DFT results

We ran r2SCAN on tetragonal Rb₂TaSCl₅ (space group I4mm) and found that its lattice constant a is 7.040 Å, its lattice constant c is 10.44 Å, its density is 3.604 g/cm³ and its mean distance to the nearest neighbour is 2.630 Å.
We ran r2SCAN on tetragonal Fr₅HF₄ (space group I4/m) and found that its lattice constant a is 9.826 Å, its lattice constant c is 6.214 Å, its density is 6.599 g/cm³ and its mean distance to the nearest neighbour is 3.072 Å.